First-principles data

Q: What does r2SCAN give for Zr₅BN₄ in C2/m, #12?
A: The Wulff-averaged surface energy is 1.612 J/m2, the flatness of the Wulff construction is 1.01, the elongation of the equilibrium crystal habit is 1.02, the degree of sphericity of the equilibrium crystal habit is 0.81 and the E_f of a 5 nm nanoparticle is -1.525 eV atom⁻¹.

Task: estimate the r2SCANh result for CoB₂O₄ (cobalt metaborate) in C2/c, #15.
Answer: calculated direct band gap 3.31 eV, D_calc 4.40 g cm⁻³ and energy above the convex hull of competing phases 47 meV atom⁻¹